Computed values

| formula | symmetry | system | method | remark | result |
|---|---|---|---|---|---|
| Pt2HfS6 | C2/m, No. 12 | - | optB88-vdW | - | computed band gap Eg 0.99 eV |
| Zn2Cu4HfMg | P4/mmm, No. 123 | - | PBEsol | without LO-TO splitting | highest Γ-point phonon frequency 287 cm⁻¹ |
| AlGaLa | C2/m, No. 12 | - | r2SCAN+D4+SOC | - | atomic volume 23.1 A^3/atom |
| ZrHfS2Se2 | Cm, No. 8 | - | HSE06+D3 | - | computed lowest direct band-gap energy E_dir 1.363 eV |
| GaIn3N2As2 | Amm2, No. 38 | - | r2SCAN | without LO-TO splitting | highest Γ-point phonon frequency 463 cm⁻¹ |
| IrRbSe2 | R-3m, No. 166 | - | PBEsol | - | hole conductivity effective mass (directional harmonic mean) 0.731 m0; modulus of rigidity (Hill average) 34.80 GPa; VRH-averaged elastic modulus E 88.07 GPa; stiffness matrix element C11 146.4 GPa; stiffness matrix element C12 43.38 GPa |
| fluorite-type Al2Pt | Fm-3m, No. 225 | - | rVV10+SOC | - | density of electronic states g(E) within roughly 0.2 eV on either side of the Fermi level 0.410 states/eV per atom; mean carrier speed at the Fermi energy 9.206 10⁵ m/s |
| RaLi2GeSe4 | I-42m, No. 121 | -1.6% biaxial strain parallel to (001) | LMBJ | - | computed band gap Eg 2.37 eV |
| Pb3S2Se | Immm, No. 71 | - | PBEsol | - | formation energy from the elements -0.54 eV/atom |
| Cr3VB2 | Fmm2, No. 42 | -0.8% [001] uniaxial strain | HSE06 | - | density of electronic states g(E) within roughly 0.2 eV on either side of the Fermi level 0.415 states/eV per atom; ΔE vs. the undeformed cell 0.977 meV/atom; stress along the uniaxial loading direction (positive for tension) -4.495 GPa |
| hexagonal GaInO3 | P63/mmc, No. 194 | -1.5% [11-20] uniaxial strain | PET-OMat-S (machine-learned potential) | - | ΔE vs. the undeformed cell 1.451 meV/atom; stress along the uniaxial loading direction (positive for tension) -2.654 GPa |
| BaSr2In4O9 | R32 | - | r2SCAN | - | formation energy from the elements -2.25 eV/atom |
| W3Mo2V | P4/mmm, No. 123 | - | vdW-DF3-opt2 | - | atomic volume 15.3 A^3/atom |
| Ag2KPSe4 | I-42m, No. 121 | - | r2SCAN | - | hole conductivity effective mass (directional harmonic mean) 0.478 m0 |
| CdPbCaO2Br2 | Cm, No. 8 | - | r2SCAN | - | formation energy from the elements -1.82 eV/atom |
| AgYS2 | P2/m, No. 10 | - | r2SCAN | without LO-TO splitting | highest Γ-point phonon frequency 318 cm⁻¹ |